Calculated properties

InGaZnO₄ in a low-density amorphous state at 4.75 g/cm³, O atom (bonded to 3 In and 1 Zn; to 2 In and 1 Zn without the defect; 3.44 Å from the defect) at interstitial H (charge +1; as a hydroxyl; nearest metals In at 2.6 Å, In at 2.6 Å, Ga at 2.8 Å, Zn at 3.4 Å and In at 3.5 Å)
functional: LAK on r²SCAN geometries
remark: such values missed their lab check; a learned potential made the glass; the sign means little, as η is near 1
C_Q (e²qQ/h) of ¹⁷O: 2.24 MHz